- DMATMS/Cu(110) adsorption system with a bare substrate surface, molecularly adsorbed at 0.93 per nm²: vdW-DF2 (remark: the same calculation in r2SCAN+rVV10 missed its lab check) E_ad (negative values indicate attraction to the surface) -0.75 eV
- hydroxylated monoclinic ZrO2(001) surface (7.5 bridging OH/nm²), O atom (in C4H13HfN2O; bonded to H and Hf, and to Zr of the surface) of the adsorbed product of the step O-Hf(NMe2)3* + H2O → O-Hf(NMe2)2(OH)* + HNMe2 (earlier: Hf(NMe2)4 binds at O-H and loses NMe2 as HNMe2), adsorbed at an areal density of 0.93/nm²: r2SCAN ΔSCF on r2SCAN+rVV10 geometries (remark: not checked against measurements; the product may have lower forms) E_B(O 1s) − E_B(O 1s of O bonded to 2 H in gas-phase H2O) -3.18 eV, ΔBE_initial(O 1s) vs. O bonded to 2 H in H2O(g) 0.11 eV, screening contribution to the O 1s binding energy shift with respect to O bound to 2 H atoms in gaseous H2O -3.29 eV